{"compound": "InGaAl₂NP₃", "space_group": "#8", "method": "SOGGA11", "remark": "doubtful: it includes the strain energy of another functional's geometry", "excess enthalpy over a mechanical mixture of P3m1 In₂Al₂NP₃ and P3m1 Ga₂Al₂NP₃ [meV per atom]": -3.338}
{"compound": "ordered In₁.₅Ga₀.₅Al₂NP₃", "space_group": "#8", "method": "GGA-PBEsol", "excess enthalpy over a mechanical mixture of P3m1 In₂Al₂NP₃ and P3m1 Ga₂Al₂NP₃ [meV per atom]": 34.48}